At the rev-vdW-DF2//r2SCAN+rVV10 level, RuO4 adsorbed on α-cristobalite SiO2(101) with 2.4 –OSi(CH3)3 and 2.4 –OH per nm² (molecular adsorbate, areal density 0.61 nm⁻²) (remark: not checked against measurements; one of several forms of this termination; at best metastable, as a reacted form is lower in r2SCAN+rVV10) shows an energy of adsorption, negative when adsorption is favorable of -0.42 eV.
At the r2SCAN+rVV10 level, CO adsorbate on the (110) face of chlorinated rutile TiO2, 2.6 terminal Cl/nm² and 2.6 bridging Cl/nm² (molecular adsorbate, areal density 0.87 nm⁻²) (remark: not checked against measurements; depends on the slab's thickness) shows an energy of adsorption, negative when adsorption is favorable of -0.62 eV.
At the vdW-DF2 level, CH2F2 adsorbed on bare TiN(100) (coverage 0.86 per nm², intact) (remark: the same calculation in r2SCAN+rVV10 missed its lab check; the program warned about an electronic state) shows an energy of adsorption, negative when adsorption is favorable of -0.37 eV.
At the ωB97M-V//r2SCAN+rVV10 level, Hf(NMe2)4 adsorbed on hydroxylated monoclinic HfO2(-111), with 2.3 terminal OH and 2.3 bridging OH per nm² (molecular adsorbate, areal density 0.76 nm⁻²) (remark: not checked against measurements; at best metastable, as a reacted form is lower in r2SCAN+rVV10) shows an energy of adsorption, negative when adsorption is favorable of -3.34 eV.
At the r2SCAN+rVV10//rev-vdW-DF2 level, the SiH4 adsorbate on Ru(10-11) (remark: the same calculation in rev-vdW-DF2 missed its lab check; some starts fell apart, so it may be short-lived) shows an Ead (negative = bound) of -2.57 eV.
At the ωB97M-V//r2SCAN+rVV10 level, SiH3(NMe2) adsorbed on Si(100)-(2×1), with one H on each dimer atom (molecular adsorbate, areal density 0.85 nm⁻²) (remark: not checked against measurements) shows an energy of adsorption, negative when adsorption is favorable of -0.46 eV.
According to r2SCAN+rVV10, Ta(NtBu)(NEt2)3 adsorbed on amorphous Al2O3 with 7.2 OH per nm² (coverage 0.45 per nm², intact) (remark: not checked against measurements; one small patch, and a learned potential made the glass; the surface is metastable, as it has a lower form; at best metastable, as a reacted form is lower in r2SCAN+rVV10) has an energy of adsorption, negative when adsorption is favorable of -1.50 eV.
According to rev-vdW-DF2, HCp adsorbed on the molybdenum (111) surface (remark: this method missed its lab check) has an Ead (negative = bound) of -2.31 eV and a ΔE_form (ref. CH4(g) and H2(g)) of 3.69 eV.
At the optB88-vdW//rev-vdW-DF2 level, CH3NCH2 adsorbed on the (010) surface of NiSi with mixed Ni/Si termination (lattice parameters b < a < c) (remark: the same calculation in rev-vdW-DF2 missed its lab check) shows an Ead (negative = bound) of -2.42 eV and a formation energy w.r.t. CH4(g) + NH3(g) + H2(g) of 0.63 eV.
At the ωB97M-V//r2SCAN+rVV10 level, the SiF4 adsorption complex on Si0.5Ge0.5(100)-(2x1) at an hydrogen coverage of one atom per dimer atom (molecular adsorbate, areal density 0.82 nm⁻²) (remark: not checked against measurements; one random arrangement of the alloy) shows an energy of adsorption, negative when adsorption is favorable of -0.27 eV.